According to DD-r²SCAN, a pair made of an Al-for-Hf substitution and an O vacancy (Al_Hf–V_O) in m-HfO2 (oxygen site having 4 hafnium neighbours, mean distance 2.20 Å, excess of spin-up over spin-down worth 0 μB at charge -1 and 1 μB at charge -2) (remark: the pair isn't bound at some charges) has a mass-weighted displacement ΔQ between charge states -1 and -2 of 2.46 amu^½ Å and a maximum displacement of any atom between the q = -1 and q = -2 geometries of 0.18 Å.
According to PBEsol on HSE06 geometries, a pair made of a Nb-for-Zr substitution and an O vacancy (Nb_Zr–V_O) in monoclinic ZrO2 (charge -1, spin 1, on the O site with 4 Zr at a mean 2.21 Å, about C1 symmetry, nucleus: Nb with 6 O at 2.12 to 2.27 Å, part of the defect and with the most spin) has a Voronoi spin population of the atom of 1.225 electrons.